Simulation summary

[HSE06 ΔSCF on r2SCAN geometries] a-Ga-Zn-O (cation ratio Ga:Zn = 1:5), Zn atom (neighbours O at 1.93, 1.94, 2.09 and 2.19 Å; nearest metal Zn at 2.80 Å; 3.3 Å from the defect) at an O vacancy (charge +2; the missing O was bonded to 4 Zn; nearest metals Zn at 2.0 Å, Zn at 2.2 Å, Zn at 2.6 Å, Zn at 2.9 Å and Zn at 3.3 Å) (remark: not checked against measurements; a learned potential made the glass; without the cell's charged background, about 0.2 eV higher per unit of positive charge): core-level Zn 2p binding-energy shift (relative to its element's mean in the defect-free film) = 0.68 eV
[HSE06 ΔSCF on r2SCAN geometries] amorphous In-Ga-Zn oxide (In:Ga:Zn = 2:3:1), Zn atom (neighbours O at 1.89, 1.94, 1.96 and 2.34 Å; nearest metal Ga at 2.89 Å), defect-free, quenched sample 3 (remark: not checked against measurements; a learned potential made the glass): core-level Zn 2p binding-energy shift (relative to its element's mean in the defect-free film) = -0.20 eV
[HSE06 ΔSCF on r2SCAN geometries] amorphous In-Ga-Zn oxide (In:Ga:Zn = 1:1:4), Zn atom (neighbours O at 1.83, 2.02, 2.07 and 2.07 Å; nearest metal Zn at 2.60 Å; 2.44 Å from the defect) at interstitial H (charge +1; as a hydroxyl; nearest metals Zn at 2.4 Å, Zn at 2.4 Å, Zn at 2.5 Å, Zn at 2.7 Å and In at 2.7 Å) (remark: not checked against measurements; a learned potential made the glass; without the cell's charged background, about 0.2 eV higher per unit of positive charge): core-level Zn 2p binding-energy shift (relative to its element's mean in the defect-free film) = 0.57 eV
[r2SCAN ΔSCF] amorphous In-Ga-Zn-O (In:Ga:Zn = 10:1:1), Zn atom (neighbours O at 1.89, 1.98, 1.99 and 1.99 Å; nearest metal In at 3.03 Å), no defects, quench #7 (remark: not checked against measurements; a learned potential made the glass): core-level Zn 2p binding-energy shift (relative to its element's mean in the defect-free film) = 0.33 eV
[LAK ΔSCF on r2SCAN geometries] a-In-Zn-O (cation ratio In:Zn = 1:5), Zn atom (neighbours O at 1.91, 1.93 and 2.02 Å; H at 1.71 Å; nearest metal Zn at 2.72 Å; 1.71 Å from the defect) at interstitial H (charge -1; as H on metal; nearest metals Zn at 1.7 Å, In at 1.9 Å, Zn at 2.7 Å, Zn at 2.8 Å and Zn at 3.0 Å) (remark: not checked against measurements; a learned potential made the glass; usually not the lowest form at this charge; includes a lasting rearrangement of the glass; without the cell's charged background, about 0.2 eV higher per unit of positive charge): core-level Zn 2p binding-energy shift (relative to its element's mean in the defect-free film) = 0.07 eV
[LAK ΔSCF on r2SCAN geometries] amorphous In-Ga-Zn-O (In:Ga:Zn = 1:3:6), Zn atom (with a share of the trapped electrons; neighbours O at 1.96, 2.00 and 2.17 Å; nearest metal Zn at 2.57 Å; 1.63 Å from the defect) at an O vacancy (charge 0; the missing O was bonded to 4 Zn; nearest metals Zn at 1.6 Å, Zn at 1.8 Å, Zn at 1.9 Å, Zn at 2.6 Å and Ga at 3.5 Å) (remark: not checked against measurements; a learned potential made the glass): core-level Zn 2p binding-energy shift (relative to its element's mean in the defect-free film) = -0.07 eV
[r2SCAN ΔSCF] a-Ga-Zn-O (cation ratio Ga:Zn = 1:2), Zn atom (with a share of the trapped electrons; neighbours O at 2.00, 2.01 and 2.03 Å; nearest metal Zn at 2.53 Å; 4.54 Å from the defect) at interstitial H (charge -1; as a hydroxyl; nearest metals Zn at 2.4 Å, Ga at 2.6 Å, Zn at 2.6 Å, Ga at 2.6 Å and Zn at 3.0 Å) (remark: not checked against measurements; a learned potential made the glass; metals trap two of the electrons, and in HSE06 such forms are almost never as stable as charge +1; without the cell's charged background, about 0.2 eV higher per unit of positive charge): core-level Zn 2p binding-energy shift (relative to its element's mean in the defect-free film) = -0.34 eV
[LAK ΔSCF on r2SCAN geometries] amorphous In-Ga-Zn-O (In:Ga:Zn = 2:1:3), Zn atom (neighbours O at 1.91, 1.93, 1.99 and 2.01 Å; nearest metal Zn at 2.95 Å; 3.49 Å from the defect) at an O vacancy (charge +2; the missing O was bonded to 2 In and 2 Zn; nearest metals Zn at 1.8 Å, In at 2.6 Å, Zn at 2.6 Å, In at 2.7 Å and In at 3.4 Å) (remark: not checked against measurements; a learned potential made the glass; includes a lasting rearrangement of the glass; without the cell's charged background, about 0.2 eV higher per unit of positive charge): core-level Zn 2p binding-energy shift (relative to its element's mean in the defect-free film) = -0.58 eV
[HSE06 ΔSCF on r2SCAN geometries] a-Ga-Zn-O (cation ratio Ga:Zn = 2:1), Zn atom (with a share of the trapped electrons; neighbours O at 1.98, 2.04 and 2.09 Å; nearest metal Ga at 2.35 Å; 1.25 Å from the defect) at an O vacancy with one H 4.1 Å away (charge -1; as H on metal; the missing O was bonded to 2 Ga and 1 Zn; the metals nearest to the vacant site are Zn at 1.3 Å, Ga at 1.4 Å, Ga at 2.5 Å, Ga at 3.3 Å and Ga at 3.7 Å) (remark: not checked against measurements; a learned potential made the glass; metals trap two of the electrons; includes a lasting rearrangement of the glass; without the cell's charged background, about 0.2 eV higher per unit of positive charge): core-level Zn 2p binding-energy shift (relative to its element's mean in the defect-free film) = -0.77 eV
[r2SCAN ΔSCF] a-In-Zn-O (cation ratio In:Zn = 1:1), Zn atom (neighbours O at 1.95, 1.98, 2.00 and 2.07 Å; nearest metal Zn at 2.68 Å; 2.52 Å from the defect) at interstitial H (charge +1; as a hydroxyl; nearest metals Zn at 2.5 Å, Zn at 2.6 Å, Zn at 2.6 Å, In at 2.6 Å and In at 2.8 Å) (remark: not checked against measurements; a learned potential made the glass; without the cell's charged background, about 0.2 eV higher per unit of positive charge): core-level Zn 2p binding-energy shift (relative to its element's mean in the defect-free film) = 0.47 eV
[r2SCAN ΔSCF] a-In-Zn-O (cation ratio In:Zn = 1:2), Zn atom (neighbours O at 1.92, 1.94, 1.98 and 2.00 Å; nearest metal Zn at 2.88 Å; 2.71 Å from the defect) at interstitial H (charge +1; as a hydroxyl; nearest metals Zn at 2.3 Å, Zn at 2.5 Å, Zn at 2.5 Å, In at 2.6 Å and Zn at 2.7 Å) (remark: not checked against measurements; a learned potential made the glass; without the cell's charged background, about 0.2 eV higher per unit of positive charge): core-level Zn 2p binding-energy shift (relative to its element's mean in the defect-free film) = 0.06 eV
[HSE06 ΔSCF on r2SCAN geometries] amorphous In-Ga-Zn-O (In:Ga:Zn = 2:1:1), Zn atom (neighbours O at 1.94, 2.06 and 2.13 Å; H at 1.61 Å; nearest metal Zn at 2.83 Å; 1.61 Å from the defect) at an O vacancy with one H 2.1 Å away (charge -1; as H on metal; the missing O was bonded to 2 Ga and 1 Zn; the metals nearest to the vacant site are Ga at 1.6 Å, Zn at 1.9 Å, Ga at 1.9 Å, Ga at 2.7 Å and Zn at 3.4 Å) (remark: not checked against measurements; a learned potential made the glass; it may ionize in a larger cell; metals trap two of the electrons, and in HSE06 such forms are almost never as stable as charge +1; without the cell's charged background, about 0.2 eV higher per unit of positive charge): core-level Zn 2p binding-energy shift (relative to its element's mean in the defect-free film) = 0.39 eV
[r2SCAN ΔSCF on HSE06 geometries] amorphous Al2O3 on amorphous InGaZn4O7, Zn atom (bonded to 3 O at 1.97 to 2.16 Å and 1 Zn at 2.81 Å; 1.8 Å from the defect's centre; 2.9 Å into the amorphous InGaZn4O7 from the interface) at an O vacancy (charge 0; 2.2 Å into the amorphous InGaZn4O7 from the interface) in a stack (remark: atoms' shifts narrowly missed their lab check; one small model of the interface): core-level Zn 2p binding-energy shift (relative to the mean line inside the amorphous InGaZn4O7 without the defect) = 0.54 eV
[r2SCAN ΔSCF] amorphous In-Ga-Zn-O (In:Ga:Zn = 1:1:2), Zn atom (neighbours O at 1.86, 1.86 and 1.87 Å; nearest metal Zn at 2.93 Å; 2.38 Å from the defect) at an O vacancy (charge +2; the missing O was bonded to 1 Ga and 2 Zn; nearest metals Zn at 2.4 Å, Zn at 2.5 Å, Ga at 3.0 Å, Zn at 3.1 Å and Ga at 3.3 Å) (remark: not checked against measurements; a learned potential made the glass; without the cell's charged background, about 0.2 eV higher per unit of positive charge): core-level Zn 2p binding-energy shift (relative to its element's mean in the defect-free film) = 0.59 eV
[LAK ΔSCF on r2SCAN geometries] amorphous In-Ga-Zn-O (In:Ga:Zn = 3:1:2), Zn atom (with a share of the trapped electrons; neighbours O at 1.99, 2.03 and 2.07 Å; nearest metal Ga at 2.49 Å; 1.48 Å from the defect) at an O vacancy with one H 3.6 Å away (charge -1; as H on metal; the missing O was bonded to 3 In and 1 Ga; the metals nearest to the vacant site are Zn at 1.5 Å, Ga at 1.6 Å, In at 2.5 Å, Zn at 2.8 Å and Zn at 3.5 Å) (remark: not checked against measurements; a learned potential made the glass; it may ionize in a larger cell; metals trap two of the electrons, and in HSE06 such forms are almost never as stable as charge +1; without the cell's charged background, about 0.2 eV higher per unit of positive charge): core-level Zn 2p binding-energy shift (relative to its element's mean in the defect-free film) = -0.13 eV
[HSE06 ΔSCF on r2SCAN geometries] a-In-Zn-O (cation ratio In:Zn = 2:1), metal atom (of those within 4 Å) whose 1s level changes most at an O vacancy (charge +2) (remark: not checked against measurements; a learned potential made the glass; without the cell's charged background, about 0.2 eV higher per unit of positive charge; some sites include a lasting rearrangement of the glass): core-level Zn 2p binding-energy shift (relative to its element's mean in the defect-free film, mean over 11 sites where that is Zn) = 0.33 eV, core-level Zn 2p binding-energy shift (relative to its element's mean in the defect-free film, lowest of 11 sites where that is Zn) = -0.21 eV, core-level Zn 2p binding-energy shift (relative to its element's mean in the defect-free film, highest of 11 sites where that is Zn) = 0.75 eV, core-level Zn 2p binding-energy shift (relative to its element's mean in the defect-free film, mean over the 5 sites where it's bonded to 3 O) = 0.63 eV, core-level Zn 2p binding-energy shift (relative to its element's mean in the defect-free film, mean over the 5 sites where it's bonded to 4 O) = 0.14 eV
[r2SCAN ΔSCF] amorphous In-Ga-Zn-O (In:Ga:Zn = 1:4:1), Zn atom (neighbours O at 1.91, 1.97 and 2.01 Å; H at 1.71 Å; nearest metal Zn at 2.71 Å; 1.71 Å from the defect) at an O vacancy holding one H (charge +1; as H on metal; the missing O was bonded to 1 In, 1 Ga and 2 Zn; nearest metals Zn at 1.9 Å, Zn at 1.9 Å, In at 2.2 Å, Ga at 2.5 Å and Ga at 3.6 Å) (remark: not checked against measurements; a learned potential made the glass; without the cell's charged background, about 0.2 eV higher per unit of positive charge): core-level Zn 2p binding-energy shift (relative to its element's mean in the defect-free film) = 0.56 eV
[LAK ΔSCF on r2SCAN geometries] a-Ga-Zn-O (cation ratio Ga:Zn = 1:1), Zn atom (with a share of the trapped electrons; neighbours O at 2.02, 2.06 and 2.09 Å; nearest metal Ga at 2.52 Å; 1.53 Å from the defect) at an O vacancy (charge 0; the missing O was bonded to 2 Ga and 1 Zn; nearest metals Zn at 1.5 Å, Ga at 1.6 Å, Ga at 2.5 Å, Zn at 3.0 Å and Ga at 3.3 Å) (remark: not checked against measurements; a learned potential made the glass): core-level Zn 2p binding-energy shift (relative to its element's mean in the defect-free film) = 0.26 eV
[LAK ΔSCF on r2SCAN geometries] amorphous In-Ga-Zn-O (In:Ga:Zn = 3:1:1), Zn atom (neighbours O at 2.00, 2.02, 2.05 and 2.11 Å; H at 1.72 Å; nearest metal In at 2.81 Å; 1.72 Å from the defect) at interstitial H (charge -1; as H on metal; nearest metals Zn at 1.7 Å, In at 1.8 Å, Zn at 2.8 Å, Ga at 3.1 Å and In at 3.2 Å) (remark: not checked against measurements; a learned potential made the glass; usually not the lowest form at this charge; without the cell's charged background, about 0.2 eV higher per unit of positive charge): core-level Zn 2p binding-energy shift (relative to its element's mean in the defect-free film) = 0.11 eV
[HSE06 ΔSCF] amorphous SiO₂/amorphous InGaZnO₄ heterostructure, Zn atom (bonded to 3 O at 2.00 to 2.07 Å and 1 S at 2.56 Å; bonded to the added S; 2.7 Å into the amorphous InGaZnO4 from the interface) at an O vacancy with added S (charge 0; 1.5 Å into the amorphous InGaZnO4 from the interface) in a stack (remark: atoms' shifts narrowly missed their lab check; one small model of the interface): core-level Zn 2p binding-energy shift (relative to the same atom without the defect) = -0.15 eV
[r2SCAN ΔSCF] cuprous oxide (No. 224), Zn–vacancy defect pair (Zn_Cu–Va_O), charge -1, atom: Zn with 1 O at 2.01 Å and 2 Cu at 2.44 to 2.58 Å, part of the defect (remark: such values missed their lab check, which had only other elements; less sure, as charge may have moved towards the hole): core-level Zn 2p binding-energy shift (relative to Zn on Cu's site at charge +1) = -2.04 eV, final-state (screening) part of the Zn 2p shift (relative to Zn on Cu's site at charge +1) = -0.26 eV
[r2SCAN ΔSCF] amorphous In-Zn oxide (In:Zn = 1:3), Zn atom (with a share of the trapped electrons; neighbours O at 1.90, 2.01 and 2.10 Å; nearest metal Zn at 2.49 Å; 4.36 Å from the defect) at interstitial H (charge -1; as a hydroxyl; nearest metals Zn at 2.2 Å, Zn at 2.4 Å, Zn at 2.5 Å, Zn at 2.5 Å and Zn at 2.6 Å) (remark: not checked against measurements; a learned potential made the glass; it may ionize in a larger cell; metals trap two of the electrons, and in HSE06 such forms are almost never as stable as charge +1; without the cell's charged background, about 0.2 eV higher per unit of positive charge): core-level Zn 2p binding-energy shift (relative to its element's mean in the defect-free film) = -0.08 eV
[HSE06 ΔSCF on r2SCAN geometries] CuAu-I ordered InGaAs2 (P-4m2), Zn on Ga's site next to a vacancy of As, In and Ga in alternate (001) planes (the real alloy is mostly random), charge 0, atom: Zn with 3 As at 2.39 to 2.40 Å, part of the defect (remark: such values missed their lab check, which had only other elements; one k-point can split like atoms by about 0.3 eV): core-level Zn 2p binding-energy shift (relative to Zn on Ga's site at charge -1) = 0.73 eV
[PBEsol ΔSCF on HSE06 geometries] amorphous HfO₂/amorphous In₃GaZn₂O₈ heterostructure, Zn atom (bonded to 4 O at 1.86 to 2.02 Å; 2.0 Å from the defect's centre; 1.9 Å into the amorphous In3GaZn2O8 from the interface) at N on O's site with added H (charge +5; spin moment 1 μB; 1.8 Å into the amorphous In3GaZn2O8 from the interface) in a stack (remark: atoms' shifts narrowly missed their lab check; one small model of the interface; the mean of any spin-split line; includes a wider rearrangement of the stack; atoms move off their sites): core-level Zn 2p binding-energy shift (relative to the same atom without the defect) = 1.07 eV